{"formula": "one Ar atom on free-standing graphene with a four-atom hole (one C and its three neighbours)", "xc": "RPBE-D3(0) on r2SCAN+rVV10 geometries", "remark": "r2SCAN+rVV10 missed its lab check on the few such cases measured; assumes that the spin changes freely; partly strain, at r2SCAN+rVV10's lattice constant", "barrier to pass through the sheet from its physisorption well [eV]": 5.95}